orthorhombic perovskite InLaO₃, Bᵢ defect / r2SCAN meta-GGA (remark: may include the filling of a band) / E_b of one added B atom -3.75 eV
N₃OTi₈ in C2/m, Bᵢ defect / r2SCAN meta-GGA / E_b of one added B atom 0.74 eV / volume occupied by a single inserted B atom 6.3 Å3 / change in total cell magnetisation on addition of one boron atom 0.00 μ_B
ordered Hf₀.₂Zr₀.₈C in I4/mmm, Bᵢ defect / r2SCAN meta-GGA / E_b of one added B atom -2.53 eV / volume occupied by a single inserted B atom 7.9 Å3 / change in total cell magnetisation on addition of one boron atom 0.00 μ_B
SbSc₂Sn in Cmcm, Bᵢ defect / r2SCAN meta-GGA / E_b of one added B atom -1.55 eV / volume occupied by a single inserted B atom -0.2 Å3 / change in total cell magnetisation on addition of one boron atom 0.00 μ_B
La₃PbSn₆ in Cmmm, Bᵢ defect / r2SCAN meta-GGA / E_b of one added B atom -1.71 eV / volume occupied by a single inserted B atom 6.9 Å3 / change in total cell magnetisation on addition of one boron atom 0.00 μ_B
Pt₈Tm in I4/mmm, Bᵢ defect / r2SCAN meta-GGA (remark: 4f moments left out) / E_b of one added B atom 0.72 eV / volume occupied by a single inserted B atom 9.5 Å3 / change in total cell magnetisation on addition of one boron atom 0.00 μ_B
Ni2Pd in I4/mmm, interstitial B / r2SCAN meta-GGA / E_b of one added B atom 0.02 eV / volume occupied by a single inserted B atom 7.3 Å3 / change in total cell magnetisation on addition of one boron atom -1.74 μ_B
Mg₄NaP₃ in R-3m, Bᵢ defect / r2SCAN meta-GGA / E_b of one added B atom -2.90 eV / volume occupied by a single inserted B atom 21.3 Å3 / change in total cell magnetisation on addition of one boron atom 1 μ_B
L13 CuPt₃, Bᵢ defect / MS2 / E_b of one added B atom -0.32 eV / volume occupied by a single inserted B atom 9.7 Å3 / change in total cell magnetisation on addition of one boron atom 0.00 μ_B
As₂TeY₃ in P-3m1, Bᵢ defect / r2SCAN+rVV10 / E_b of one added B atom -3.16 eV / volume occupied by a single inserted B atom 8.4 Å3 / change in total cell magnetisation on addition of one boron atom 0.00 μ_B
Fe14AlGe in Cmmm, interstitial B / r2SCAN meta-GGA / E_b of one added B atom -0.54 eV / volume occupied by a single inserted B atom 6.9 Å3 / change in total cell magnetisation on addition of one boron atom -0.44 μ_B
Bi₄InPd₁₅ in P4/mmm, Bᵢ defect / r2SCAN meta-GGA / E_b of one added B atom -0.02 eV / volume occupied by a single inserted B atom 10.0 Å3 / change in total cell magnetisation on addition of one boron atom 0.00 μ_B
GeHf₃N in Cmcm, Bᵢ defect / r2SCAN meta-GGA / E_b of one added B atom -1.59 eV / volume occupied by a single inserted B atom 9.7 Å3 / change in total cell magnetisation on addition of one boron atom 0.00 μ_B
C₃Ga₂Zr₅ in R-3m, Bᵢ defect / r2SCAN meta-GGA / E_b of one added B atom 0.33 eV / volume occupied by a single inserted B atom -4.6 Å3 / change in total cell magnetisation on addition of one boron atom 0.00 μ_B
Ba₂P₃Zn₂ in C2/m, Bᵢ defect / r2SCAN+rVV10 (remark: may include the filling of a band, with the framework broken) / E_b of one added B atom -1.09 eV
Au₂In₄La in Pnma, Bᵢ defect / r2SCAN meta-GGA / E_b of one added B atom -2.36 eV / volume occupied by a single inserted B atom 14.0 Å3 / change in total cell magnetisation on addition of one boron atom 0.00 μ_B